formula; space group; case; functional; remark; net spin moment [μB/atom]
Ba2 Cu1 Ni1 O4; #12; -; HSE06; -; 0.12
Ge4 Ni2 V1 Zr1; #99; -; HSE06; -; 0.33
Cu1 Fe1 Pd2; #123; uniaxial strain ε = +0.75% along [001]; rev-vdW-DF2; -; 0.86
MnFe2Co3; P4/mmm; -; PBEsol+SOC; -; 2.26
Au8 Cr1; #139; -; HSE06; -; 0.50
MgV2I6; C2/m; -; LDA; -; 0.67
K2 O6 Ru1 Ta1; #225; -; TM; "not the ground state; doubtful: the cells may be in different spin or electronic states, so their differences needn't come from the stated change"; 0.21
Fe3 Pb1 Si2; #187; -; LDA; -; 0.72